First-principles data

Zr₂Fe₃Ni₄ [C2/m] was studied in r2SCAN, where its density equals 8.12 g/cm³, its energy above competing phases equals 57 meV/atom, its cohesive energy equals 5.14 eV/atom and its states at Fermi level equals 0.71 per eV per atom.
Within r2SCAN, Pt₂Ag₃ [R-3m] is found to have a density of 14.65 g/cm³, an energy above competing phases of 1 meV/atom, a cohesive energy of 4.06 eV/atom and a states at Fermi level of 0.37 per eV per atom.
Pt₇Ag₃ [Amm2] was studied in MS2, where its density equals 18.32 g/cm³ and its states at Fermi level equals 0.99 per eV per atom.
YTe3 [Cmcm] was studied in rev-vdW-DF2, where its density equals 6.54 g/cm³, its energy above competing phases equals -21 meV/atom and its states at Fermi level equals 0.24 per eV per atom.
Within r2SCAN, Sc2IrO6 [P42/mnm] is found to have a density of 5.98 g/cm³, an energy above competing phases of 46 meV/atom and a cohesive energy of 5.98 eV/atom.
NaRu2O4 [Pnma] was studied in r2SCAN, where its density equals 6.46 g/cm³, its energy above competing phases equals 6 meV/atom, its cohesive energy equals 4.87 eV/atom and its states at Fermi level equals 0.28 per eV per atom.
MgIn2GeN4 [I-42m] was studied in r2SCAN, where its density equals 5.84 g/cm³, its energy above competing phases equals 40 meV/atom and its cohesive energy equals 4.07 eV/atom.
Within r2SCAN, Ca3V2O8 [C2/m] is found to have a density of 3.46 g/cm³, an energy above competing phases of 0 meV/atom and a cohesive energy of 6.01 eV/atom. Measurements on Ca3V2O8 (II, trigonal, R3c) find a density of 3.177 g/cm³ (X-ray).